Computed values

We ran N12 on a free-standing 2D crystal of SnAsSe$_3$ (R3m) (1 monolayer) (remark: doubtful: it includes the strain energy of another functional's geometry) and found that its E$_{form}$ is -0.2 eV per atom.

We ran r²SCAN+rVV10 on a free-standing 2D crystal of Hf$_2$S$_3$Se (P2$_1$/m) (1 monolayer) (remark: doubtful: it includes the strain energy of another functional's geometry) and found that its E$_{form}$ is -1.7 eV per atom.

When MgPdAu$_6$ (Fmmm) is calculated with PET-OMAD-S (machine-learned potential), the E$_{form}$ is -0.2 eV per atom.

We ran MACE-MPA-0 (machine-learned potential) on U$_2$N$_2$Te (I4/mmm) and found that its E$_{form}$ is -1.4 eV per atom.

When calcium fluorotitanate (C2/m) is calculated with SevenNet-l3i5 (machine-learned potential), the E$_{form}$ is -3.7 eV per atom.

We ran AM05 on RhPt$_2$Cu$_2$Ni$_3$ (C2/m) (remark: doubtful: it includes the strain energy of another functional's geometry) and found that its E$_{form}$ is 0.0 eV per atom.

When Ga$_3$Al$_2$P$_4$Sb (Cm) is calculated with r2SCAN meta-GGA, the E$_{form}$ is -0.5 eV per atom.

We ran r2SCAN meta-GGA on Hf$_3$ZrCN$_2$ (R3m) and found that its E$_{form}$ is -1.4 eV per atom.

We ran r²SCAN+D3(BJ) on W$_3$SeS$_4$Te (Cm) and found that its E$_{form}$ is -0.8 eV per atom.

We ran DFT (PBEsol) on Cd$_2$Zn$_6$Se$_5$STe$_2$ (Cm) and found that its E$_{form}$ is -0.6 eV per atom.

We ran MACE-MPA-0 (machine-learned potential) on Co6Al5Ga3 (Pm) and found that its E$_{form}$ is -0.4 eV per atom.

When Sr$_2$Sc$_2$Ag$_2$TeSe$_5$ (Cm) is calculated with DFT (PBEsol), the E$_{form}$ is -1.4 eV per atom.

We ran r2SCAN meta-GGA on Zr$_4$NbGa$_3$ (I4/mcm) and found that its E$_{form}$ is -0.6 eV per atom.

When Ag$_5$PdAl (P1) is calculated with r²SCAN-L (remark: doubtful: it includes the strain energy of another functional's geometry), the E$_{form}$ is -0.1 eV per atom.

When Zr2Nb3Fe (R-3m) is calculated with MACE-MPA-0 (machine-learned potential) (remark: doubtful: it relaxed to a cell whose proportions differ from the given one's by over 8%), the E$_{form}$ is 0.0 eV per atom.

When BaSr$_3$PBr$_5$ (Imm2) is calculated with MACE-MPA-0+D3(BJ) (machine-learned potential), the E$_{form}$ is -2.2 eV per atom.